First-principles data

tin monoxide (SnO) [Pmn21, #31]
functional: DFT (LDA)
electron effective mass: 0.34 m_e